compound & space group & system & functional & remark & result \\
\hline
ScHfN$_2$ & P4/mmm & Ti at the Hf position ($\mathrm{Ti_{Hf}}$), 1 in every 8 substituted & r2SCAN+SOC & doubtful: it includes the strain energy of another functional's geometry & substitution energy 0.26 eV \\
MgCd$_2$HgTe$_4$ & P3m1 & neutral Te monovacancy ($\mathrm{V_{Te}}$) (next to 1 Hg and 3 Mg), supercell of 32 atoms & sX-LDA & - & calculated widest gap near the Fermi level 1.139 eV; calculated gap between filled and empty levels 1.139 eV \\
SnGeSe$_2$ & - & sheet & DFT-PBEsol & - & ionization potential 4.28 eV \\
Te2As2S & R-3m & - & r2SCAN+D3(BJ) & - & calculated smallest direct gap 0.811 eV \\
Fe2In3GaSe8 & C2 & - & PET-OMat-S (machine-learned potential) & - & shear modulus (Hill average) 16.30 GPa; Young's modulus (Hill average) 41.24 GPa; highest zone-centre vibration of the computed cell 233.4 cm⁻¹; energy of mixing from FeIn2Se4 and FeGa2Se4 in the I-42m structure 3.161 meV/atom; Poisson's ratio (Hill average) 0.265; longitudinal speed of sound in a polycrystal 3.201 km/s \\
MgZrRhGa & F$\bar{4}$3m & - & rSCAN & doubtful: the k-mesh, or the interpolation on it, may be too coarse & reflectance at 589 nm 46.61 %; refractive index at 589 nm 3.143; extinction coefficient at 589 nm 2.527 \\
Mg$_5$Si$_3$ & I4/mcm & Pb at the Si position ($\mathrm{Pb_{Si}}$) (5-fold site), 16.7% Pb-doped & DFT-HSE06 & - & density of states within about 0.4 eV of the Fermi level 0.276 states/eV per atom \\
CaBi$_2$O$_4$ & R$\bar{3}$m & - & rev-vdW-DF2 & - & hole mass (harmonic mean over directions) 1.582 m_e; elastic constant C11 123.4 GPa; elastic constant C12 102.1 GPa; elastic constant C13 20.02 GPa; elastic constant C33 42.98 GPa \\
Sr2Pt4CuAl3 & P-4m2 & - & DFT (LDA) & - & density of states within about 0.4 eV of the Fermi level 0.443 states/eV per atom \\
Nb$_3$Cr & Fm$\bar{3}$m & - & DFT-HSE06 & - & density of states within about 0.2 eV of the Fermi level 1.039 states/eV per atom; mean Fermi velocity 5.512 10⁵ m/s \\
ScAg$_8$Zn$_4$ & C2/m & neutral Zn-on-Ag antisite ($\mathrm{Zn_{Ag}}$) (14-fold site), 26-site supercell, all Δμ = 0 relative to the elemental phases & DFT-r2SCAN & - & defect formation energy 0.03 eV \\
BaSi$_6$ & Cmcm & In at the Si position ($\mathrm{In_{Si}}$) (site 2 of 3), 1 in every 36 substituted & r2SCAN+SOC & - & density of states within about 0.4 eV of the Fermi level 0.302 states/eV per atom \\
YSc$_2$S$_3$ & P$\bar{3}$m1 & neutral interstitial H ($\mathrm{H_{i}}$), supercell of 24 atoms & v2-sregTM & - & density of states within about 0.4 eV of the Fermi level 0.469 states/eV per atom \\
Bi$_2$Se$_3$ (bismuth(III) selenide) & R$\bar{3}$c & (0001) surface plane, 13.0 Å slab & MS-PBEl & - & ionization potential 4.76 eV \\
SrPdSi3 & I4mm & (100) surface, 4.3 Å film & optPBE-vdW & doubtful & work function 4.00 eV \\
CdHgZn3Te5 & Cm & - & DFT-HSE06 & - & volume 31.4 Å³ per atom \\